Simulation summary

Crystal	System	Method	Remark	Result
decomposition of the HCl adsorbate to Cl and H adatoms on rhodium (111)	-	optB88-vdW//rev-vdW-DF2	not checked against measurements	reaction energy (each species adsorbed separately) -1.43 eV
Si2H6 on clean NiSi(010) (Pnma setting, b the shortest axis)	undissociated, 0.89 molecules/nm²	r²SCAN+rVV10	the thin slab distorts; the surface is metastable, as it has a lower form; at best metastable, as a reacted form is lower in r2SCAN+rVV10	shortest bond from adsorbate Si to surface Ni 2.28 Å; shortest bond from adsorbate H to surface Ni 1.60 Å; largest change in Si-Si bond length on adsorption 0.370 Å; largest change in Si-H bond length on adsorption 0.174 Å
InAs (F-43m) with Bi on 1.56% of the As sites (2.8×10²⁰ cm⁻³)	periodic array of neutral dopants, at the undoped r2SCAN+rVV10 lattice, no spin-orbit coupling	LAK on r²SCAN geometries	the same calculation in HSE06 missed its lab check	theoretical change in the band gap on doping (between the host-like band edges) -0.040 eV
aqueous species Ni(C6H5N3)(H2O)5²⁺	octahedral, triplet, ligand bound by 1 ring N, protonated at ring N; ligand, in any protonation state: benzotriazole	B3LYP-D4/C-PCM with no outer waters	-	highest harmonic wavenumber 3822 cm-1